formula; space group; case; theory; remark; result; experiment
Ti2AlC; #160; -; DFT-PBEsol; -; "mean density of states in a window of roughly ±0.2 eV centred on E_F 0.349 states/eV per atom; mean carrier speed at the Fermi energy 4.069 10⁵ m/s; directionally averaged bare plasma frequency 3.545 eV; intraband plasma frequency ω_p (E ∥ ab) 4.205 eV; Drude plasma energy ħω_p along the c axis 1.526 eV; bulk resistivity × MFP, directional mean 18.31 10⁻¹⁶ Ω m²"; -
Cd5STe4; R3m; -; hybrid DFT (HSE06); -; computed bandgap energy 1.14 eV; -
Ti3Si2; #127; -; DFT-PBEsol; -; room-temperature resistivity 29.7 μΩ·cm; -
LaCr2Si2C; #123; [001] axis strained uniaxially by +0.5%; SevenNet-0 (machine-learned potential); -; "strain energy 0.157 meV atom⁻¹; uniaxial stress σ (positive in tension) 0.665 GPa"; -
TaW5; #65; -; DFT (r2SCAN); -; "mean density of states in a window of roughly ±0.2 eV centred on E_F 0.333 states/eV per atom; G_H 139.6 GPa; isotropic Young's modulus in the Voigt–Reuss–Hill (VRH) scheme 362.6 GPa; ν_VRH 0.299; v_L (polycrystal) 5.084 km/s; v_t (polycrystal) 2.724 km/s"; -
Sr4Mg2BiAsSb2; #6; -; HSE12s; -; computed bandgap energy 1.03 eV; -
ScInY2N4; #8; -; DFT-PBEsol; -; cell volume per atom 13.1 Å³/atom; -
IrAgCu3; #8; -; vdW-DF-cx; -; computed bandgap energy 0.00 eV; -
L10 AuCu; #123; uniaxial ε_[100] = +2%, ε_⊥ = 0; DFT (r2SCAN); -; frequency of the lowest Γ-point optical mode (negative values denote imaginary frequencies) 128.4 cm-1; -
Ca2SnS4; Pbam; -; DFT (r2SCAN); -; computed bandgap energy 1.14 eV; Ca2SnS4 (orthorhombic): band gap 2.32 eV
FeIr4; #166; -; DFT-PBEsol; -; incompressibility 333 GPa; -
strontium zincate; #166; (0001)-plane biaxial strain: +2.4%; hybrid DFT (HSE06); -; "lattice parameter along the a axis 3.920 Å; c-axis length 17.81 Å; ρ_calc 3.889 g/cm3; avg. NN distance r_NN 1.958 Å; shortest Zn–X distance (X in the first shell) 1.754 Å; first-shell Zn bond distance (max.) 1.754 Å"; -
AgTlInAlF6; F-43m; -; DFT (r2SCAN); -; electron band mass 0.54 m_0; -
LaCuAl6; #123; -; SG4; -; formation enthalpy -0.27 eV/atom; -
W5Nb3; #6; -; PBEsol+SOC; doubtful: it includes the strain energy of another functional's geometry; formation enthalpy 0.15 eV/atom; -
NaTiSe2; #119; -; DFT (LDA); -; computed bandgap energy 0.00 eV; -